Hf₂ZrSnS₈ (#1), 1.5 GPa
functional: r2SCAN+D3(BJ)
longest Zr bond length in the first coordination shell: 2.615 Å
volumetric change: -4.161 %

ordered Hf₀.₂₅Zr₀.₂₅Ti₀.₅Si₂ (#6), under biaxial strain of -0.8% in the (100) plane
functional: DFT (r2SCAN)
longest Zr bond length in the first coordination shell: 2.875 Å
lattice strain perpendicular to the (100) planes: 0.485 %

ordered Zr₂ZnIn₀.₂₅Ga₀.₇₅ (#71), under biaxial strain of -1.5% in the (010) plane
functional: DFT (r2SCAN)
longest Zr bond length in the first coordination shell: 3.117 Å
lattice strain perpendicular to the (010) planes: 1.864 %

ZrS₂I₂ (#2)
functional: HSE06+D3
longest Zr bond length in the first coordination shell: 3.363 Å